First-principles data

hexagonal ordered NbS$_{0.5}$Se$_{1.5}$ (space group P$\bar{6}$m2, #187) | vdW-DF-C09 | electronic density of states near the Fermi level (within about 0.4 eV) 0.743 states/eV per atom
rhombohedral In$_4$N$_2$PAs (space group R3m, #160), sulfur substituting for nitrogen (SN) (site 2 of 2), 1/8 substitution | GGA-PBEsol | electronic density of states near the Fermi level (within about 0.4 eV) 0.126 states/eV per atom
hexagonal ordered Hf$_{0.75}$Zr$_{0.25}$N (space group P$\bar{6}$m2, #187), carbon substituting for nitrogen (CN) (next to 6 Hf), 1/16 substitution | GGA-PBEsol | electronic density of states near the Fermi level (within about 0.4 eV) 0.245 states/eV per atom
RbO8 (space group C2/m) | HSE06 | electronic density of states near the Fermi level (within about 0.4 eV) 0.180 states/eV per atom
cubic MgLa$_3$O (space group Pm$\bar{3}$m, #221) | HSE06 | electronic density of states near the Fermi level (within about 0.4 eV) 0.702 states/eV per atom
hexagonal Ta$_2$RuAl$_3$ (space group P6$_3$/mmc, #194) | HSEsol+SOC | electronic density of states near the Fermi level (within about 0.4 eV) 0.482 states/eV per atom
Zr3Mn2Au (space group P4/mmm), neutral Mn-on-Zr antisite (13-fold site), 24-atom cell | r²SCAN | electronic density of states near the Fermi level (within about 0.4 eV) 0.873 states/eV per atom | degree of spin polarisation around E$_F$ -24.29 % | net spin magnetic moment per cell 21.52 μ_B | largest single-site spin moment (m$_{max}$) 3.981 μ_B
rhombohedral Co$_3$Cu$_3$S$_8$ (space group R$\bar{3}$m, #166) | rVV10 | electronic density of states near the Fermi level (within about 0.4 eV) 0.601 states/eV per atom